ScAlO3 (R3c)
functional: mBJ
directional harmonic mean hole mass ⟨1/m_h*⟩⁻¹: 1.341 mₑ

Ga3AlP4 (Amm2), -2% biaxial strain in the (001) plane
functional: PBEsol+D3
directional harmonic mean hole mass ⟨1/m_h*⟩⁻¹: 0.228 mₑ

ordered Ge0.5Si0.5O2 (F-43m), constrained to the SnSiO4 lattice
functional: LDA
remark: doubtful
directional harmonic mean hole mass ⟨1/m_h*⟩⁻¹: 1.686 mₑ

InGa5N6 (Cm)
functional: GGA-PBE
directional harmonic mean hole mass ⟨1/m_h*⟩⁻¹: 0.365 mₑ

NaHZnP2O7 (P-1), -1.5% [100] uniaxial strain
functional: GGA-PBE
remark: doubtful
directional harmonic mean hole mass ⟨1/m_h*⟩⁻¹: 3.302 mₑ

alpha-TeO2 (P41212), -3.6% [110] uniaxial strain
functional: GGA-PBE
directional harmonic mean hole mass ⟨1/m_h*⟩⁻¹: 1.690 mₑ

In2GeSiO7 (Cm)
functional: GGA-PBEsol
remark: doubtful
directional harmonic mean hole mass ⟨1/m_h*⟩⁻¹: 2.244 mₑ

cubic BSb
functional: WC
directional harmonic mean hole mass ⟨1/m_h*⟩⁻¹: 0.202 mₑ

Al2PAs (R3m)
functional: GGA-PBE
directional harmonic mean hole mass ⟨1/m_h*⟩⁻¹: 0.277 mₑ
arithmetic mean of the Voigt and Reuss shear moduli: 43.31 GPa
aggregate Young's modulus Y (VRH): 108.9 GPa
C11: 140.3 GPa
C12: 46.05 GPa

TlVCGe (R3m)
functional: GGA-PBEsol
directional harmonic mean hole mass ⟨1/m_h*⟩⁻¹: 1.208 mₑ

YTlOSe (Pmm2), (010) in-plane biaxial strain of +0.8%
functional: GGA-PBEsol
directional harmonic mean hole mass ⟨1/m_h*⟩⁻¹: 0.544 mₑ

ZnPbO2 (P4mm)
functional: rev-vdW-DF2
remark: doubtful
directional harmonic mean hole mass ⟨1/m_h*⟩⁻¹: 0.871 mₑ

Si2GeO6 (C222), +1.6% [100] uniaxial strain
functional: GGA-PBE
remark: doubtful
directional harmonic mean hole mass ⟨1/m_h*⟩⁻¹: 2.857 mₑ

NiPO3 (C2/m)
functional: GGA-PBE
remark: doubtful
directional harmonic mean hole mass ⟨1/m_h*⟩⁻¹: 3.410 mₑ

vacancy-ordered double perovskite Cs2TeCl6 (Fm-3m)
functional: GLLB-SC
directional harmonic mean hole mass ⟨1/m_h*⟩⁻¹: 2.388 mₑ

Cd3Be3S5Se (P3m1), -1% [0001] uniaxial strain
functional: GLLB-SC
directional harmonic mean hole mass ⟨1/m_h*⟩⁻¹: 0.654 mₑ

inverse spinel MgGa2O4 (Imma), +0.75% [001] uniaxial strain
functional: GGA-PBEsol
remark: doubtful: the differences between the cells may be largely numerical noise or rounding
directional harmonic mean hole mass ⟨1/m_h*⟩⁻¹: 0.854 mₑ

HgFI (P-4m2)
functional: PBE+D3(BJ)
directional harmonic mean hole mass ⟨1/m_h*⟩⁻¹: 1.164 mₑ

Cu2AlGaO4 (P-3m1), -3% biaxial strain in the (0001) plane, other dimensions held
functional: GGA-PBE
remark: doubtful
directional harmonic mean hole mass ⟨1/m_h*⟩⁻¹: 3.953 mₑ
direction-averaged in-plane stress σ_ip (positive for tension): -11.12 GPa

TaNb2AsO10 (Pm), -2% [010] uniaxial strain
functional: r²SCAN
directional harmonic mean hole mass ⟨1/m_h*⟩⁻¹: 1.792 mₑ
E_strain: 3.836 meV/atom
σ_uniaxial (tensile > 0): -4.440 GPa

cubic perovskite RbZnF3
functional: r2SCAN+D3(BJ)
remark: doubtful
directional harmonic mean hole mass ⟨1/m_h*⟩⁻¹: 1.211 mₑ

InGaPAs (I212121), -1.5% [010] uniaxial strain
functional: LDA
remark: doubtful: the gap is so narrow that the bands may be inverted
directional harmonic mean hole mass ⟨1/m_h*⟩⁻¹: 0.052 mₑ

PbGeO2 (P4/nmm)
functional: LDA
directional harmonic mean hole mass ⟨1/m_h*⟩⁻¹: 2.028 mₑ

Hf2SiGeO8 (Pmmm)
functional: GGA-PBEsol
directional harmonic mean hole mass ⟨1/m_h*⟩⁻¹: 2.271 mₑ